Computed values

Crystal; System; Method; Remark; Result
an adlayer of atomic H on Ir(100); 1.19 nm² cell; harmonic free energies on RPBE//rev-vdW-DF2; rough, and ignores reactions; "equilibrium adsorbate coverage at 200 °C, p(H₂) = 10 Pa 13.4 per nm²; equilibrium adsorbate coverage at 300 °C, p(H₂) = 10 Pa 0.0 per nm²; equilibrium adsorbate coverage at 400 °C, p(H₂) = 10 Pa 0.0 per nm²"
NH₃* on Al/Cu-terminated η2-CuAl(001) (b < c < a); 1.23 nm² cell; harmonic free energies on optB88-vdW//rev-vdW-DF2; "not checked against measurements; rough, and ignores reactions"; "equilibrium adsorbate coverage at 200 °C, p(NH₃) = 10 Pa 0.8 per nm²; equilibrium adsorbate coverage at 300 °C, p(NH₃) = 10 Pa 0.0 per nm²; equilibrium adsorbate coverage at 400 °C, p(NH₃) = 10 Pa 0.0 per nm²"